DFT results

crystal	space group	theory	remark	result
RhSiTe	Pbca, orthorhombic	HSEsol	-	net magnetic moment μ 0.00 Bohr magnetons per atom
Li$_{5}$RhIr$_{4}$	P$\bar{6}$m2, hexagonal	r2SCAN+rVV10	-	crystal density 11.48 g/cm3; E$_{compound}$ − E$_{competing}$ phases 34 meV atom⁻¹; cohesive energy per atom 4.62 eV/atom; electronic density of states at the Fermi level N(E$_{F}$) 0.55 per eV per atom
Li$_{2}$InSb	Fm$\bar{3}$m, cubic	r2SCAN+rVV10	-	shear modulus 26 GPa; Young's modulus 62 GPa
Tl$_{2}$AgInSb$_{2}$Te$_{2}$Se$_{4}$	P$\bar{3}$m1, trigonal	r2SCAN	without LO-TO splitting	highest phonon wavenumber at q = 0 (without LO–TO splitting) 179 cm^-1
Mg11N	P-3m1	r2SCAN	-	net magnetic moment μ 0.00 Bohr magnetons per atom
RbGeSbO5	Pna21	r2SCAN	-	bulk modulus B 85 GPa
Sc4SeS5	Pmmm	r2SCAN+rVV10	-	bulk modulus B 64 GPa
CsK$_{3}$O	P$\bar{3}$m1, trigonal	r2SCAN	-	shear modulus 2 GPa; Young's modulus 4 GPa